Calculated properties

With hybrid DFT (HSE06), we obtain for CaCs2F4 (I4/mmm, no. 139) a calculated band gap of 8.2 eV.